Computed values

With DFT-PBE, we obtain for a (112̄0) slab of TiNbN₂ (space group No. 187) (8.7-Å-thick slab) (remark: doubtful: it includes the strain energy of another functional's geometry) a γ_surf of 2.61 J/m2.
With DFT-PBEsol, we obtain for an Ag dopant on a Re site in Re₂C (space group No. 194) (with 25% silver) a DOS within ~0.4 eV of E_F of 0.515 states/eV per atom.
With DFT-PBEsol, we obtain for a neutral Ge vacancy defect (site 1 of 2) in SiGe (space group No. 186) (supercell size: 32 atoms) (remark: doubtful) a total magnetic moment per cell of 0.183 Bohr magnetons and a maximum spin magnetic moment on a single atom of 0.022 Bohr magnetons.
With r2SCAN+rVV10, we obtain for AlGaN₂ (space group No. 166) a calculated widest band gap in the vicinity of the Fermi level of 2.792 eV and a calculated E_LUMO − E_HOMO of 2.792 eV.
Calculations on corundum V2O3 (space group R-3c) with DFT-HSE06 yield a maximum spin magnetic moment on a single atom of 1.517 Bohr magnetons. Experimentally, V2O3 (R-3c) has an ordered moment of 1.2 μB (for V).
With DFT (LDA), we obtain for Y₂Sc₅InN₈ (space group No. 21) a calculated widest band gap in the vicinity of the Fermi level of 0.400 eV and a calculated E_LUMO − E_HOMO of 0.400 eV.
Calculations on neutral Nb on the Ti site in TiNbSi₄ (space group No. 38) (supercell size: 30 atoms) with AM05 yield a DOS within ~0.4 eV of E_F of 0.410 states/eV per atom.
With PBE+D3(BJ), we obtain for a nanosheet of Sb₂SeTe₂ (space group No. 160) (1-layer) an energy of cleavage of 0.48 J/m2.
Calculations on a neutral Br interstitial in Sr2H2ClBr (space group P4mm) (24-atom cell) with DFT-PBEsol (remark: doubtful) yield a maximum spin magnetic moment on a single atom of 0.145 Bohr magnetons.
With DFT-PBEsol, we obtain for Fe₂Co₃PdNi₂ (space group No. 47) a volume per atom of 11.2 Å³ per atom.
With HSEsol, we obtain for the (001) surface of rock-salt YbS (space group Fm-3m) (14.1 Å film) (remark: 4f levels left out) a calculated E_g^dir of 2.784 eV.
Calculations on the (11-20) surface of HfZr3 (space group P-6m2) (9.5 Å film) with DFT-PBE yield a work function φ of 3.22 eV.
With DFT-r2SCAN, we obtain for the (10-10) surface of RuNiSi (space group P-62m) (11.5 Å film) a calculated bandgap energy of 0.00 eV.
With PET-MAD-S 1.6 (machine-learned potential), we obtain for Ta₃Ga₂ (space group No. 127) a volume per atom of 16.5 Å³ per atom.
Calculations on a sheet of In2Sb2S3Te3 (space group Cm) (1 layer) with PBE0@PBE yield a calculated bandgap energy of 1.31 eV.
With DFT-PBEsol, we obtain for an Al dopant on a Hf site in HfSiO₄ (space group No. 216) (1 of 4 replaced) a total magnetic moment per cell of 1 Bohr magnetons and a maximum spin magnetic moment on a single atom of 0.118 Bohr magnetons.